α-quartz SiO2(10-10) with 7.6 vicinal silanols per nm², surface Si atom (bonded to 4 O; 1.3 Å below the surface's top heavy atom; one of 10 alike) by PBEsol ΔSCF on r2SCAN+rVV10 geometries (remark: its lab check passed, but had no case like this) -> core-level Si 2p3/2 binding energy (from the vacuum level, calibrated to one measured line) 108.54 eV, core-level Si 2p3/2 binding-energy shift (relative to the substrate's own line) 0.01 eV
Si(100)-2×1 surface saturated with H–Si–Si–OH dimers, all oriented the same way within a row, surface Si atom (bonded to 4 Si; 2.8 Å below the surface's top heavy atom; one of 8 alike) by PBEsol ΔSCF on r2SCAN+rVV10 geometries -> core-level Si 2p3/2 binding energy (from the vacuum level, calibrated to one measured line) 103.64 eV, core-level Si 2p3/2 binding-energy shift (relative to the substrate's own line) -0.07 eV
bare NiSi(010), in the setting Pnma, whose b is the shortest axis, surface Si atom (bonded to 4 Ni and Si, and to W of the adsorbate; 0.2 Å above the adsorbate-free surface's top heavy atom) beside reacted WOCl4 (split into Cl3OW (on Ni and Si) and Cl (on Si)), coverage 0.89 per nm² by RPBE ΔSCF on r2SCAN+rVV10 geometries (remark: its lab check passed, but had no case like this; the thin slab distorts; the surface is metastable, as it has a lower form; other products may be lower) -> core-level Si 2p3/2 binding energy (from the Fermi level, calibrated to one measured line) 98.89 eV, core-level Si 2p3/2 binding-energy shift (relative to the substrate's own line) -0.79 eV
amorphous Al2O3 with a surface OH density of 7.2 nm⁻², Si atom (bonded to H and 3 Cl, and to O of the surface) of intact adsorbed SiHCl3, coverage 0.90 per nm² by r2SCAN ΔSCF on r2SCAN+rVV10 geometries (remark: its lab check passed, but had no case like this; one small patch, and a learned potential made the glass; the surface is metastable, as it has a lower form; at best metastable, as a reacted form is lower; a bond of the surface opens) -> core-level Si 2p3/2 binding energy (from the vacuum level of the adsorbate-free surface, calibrated to one measured line) 108.08 eV
(100)-oriented Si0.5Ge0.5 in the 2×1 dimer reconstruction with one chemisorbed H at every dimer atom, surface Si atom (bonded to Si and Ge, and to 2 F of the adsorbate; 0.6 Å below the adsorbate-free surface's top heavy atom) beside reacted ClF3 (split into Cl (on Si) and 3 × F (on Si)), coverage 0.82 per nm² by r2SCAN ΔSCF on r2SCAN+rVV10 geometries (remark: one random arrangement of the alloy; other products may be lower) -> core-level Si 2p3/2 binding energy (from the vacuum level of the adsorbate-free surface, calibrated to one measured line) 106.11 eV, core-level Si 2p3/2 binding-energy shift (relative to the substrate's own line) 2.15 eV, initial-state part of the Si 2p3/2 shift (relative to the substrate's own line) 1.30 eV, final-state (screening) part of the Si 2p3/2 shift (relative to the substrate's own line) 0.85 eV
β-Si3N4(0001) with 6.0 F and 6.0 NH per nm², surface Si atom (bonded to F and 2 N, and to F of the adsorbate; 0.4 Å below the adsorbate-free surface's top heavy atom) beside reacted F2 (split into F (on N) and F (on Si)), coverage 0.67 per nm² by PBEsol ΔSCF on r2SCAN+rVV10 geometries (remark: its lab check passed, but had no case like this; other products may be lower) -> core-level Si 2p3/2 binding energy (from the vacuum level of the adsorbate-free surface, calibrated to one measured line) 107.75 eV, core-level Si 2p3/2 binding-energy shift (relative to the substrate's own line) 1.12 eV
bare C54-TiSi2(001), surface Si atom (bonded to 2 Si and 4 Ti, and to N of the adsorbate; level with the adsorbate-free surface's top heavy atom) beside intact adsorbed pyridine, coverage 0.64 per nm² by r2SCAN ΔSCF on r2SCAN+rVV10 geometries (remark: its lab check passed, but had no case like this; the thin slab distorts; the surface is metastable, as it has a lower form) -> core-level Si 2p3/2 binding energy (from the Fermi level, calibrated to one measured line) 99.57 eV, core-level Si 2p3/2 binding-energy shift (relative to the substrate's own line) 0.60 eV, initial-state part of the Si 2p3/2 shift (relative to the substrate's own line) 0.61 eV, final-state (screening) part of the Si 2p3/2 shift (relative to the substrate's own line) -0.01 eV
Ru(0001) surface with a 1/4 ML p(2×2) oxygen adlayer in hcp hollow sites, Si atom (in HISi; bonded to H and I, and to O and Ru of the surface) of reacted SiH2I2 (split into HISi (on O and Ru), H (on Ru) and I (on Ru)), coverage 0.99 per nm² by r2SCAN ΔSCF on r2SCAN+rVV10 geometries (remark: its lab check passed, but had no case like this; other products may be lower) -> core-level Si 2p3/2 binding energy (from the Fermi level, calibrated to one measured line) 100.03 eV
clean CoSi2(111) surface with Si–Co–Si trilayer termination, surface Si atom (bonded to 3 Co, and to O of the adsorbate; 0.1 Å above the adsorbate-free surface's top heavy atom) beside intact adsorbed HCHO, coverage 0.91 per nm² by PBEsol ΔSCF on r2SCAN+rVV10 geometries (remark: its lab check passed, but had no case like this) -> core-level Si 2p3/2 binding energy (from the Fermi level, calibrated to one measured line) 99.73 eV, core-level Si 2p3/2 binding-energy shift (relative to the substrate's own line) 0.15 eV